According to HSE06, K₂Na₂US₄ (potassium sodium uranium sulfide) [C2/m, no. 12] has a calculated smallest direct band-gap energy E$_{g}$,dir of 2.93 eV.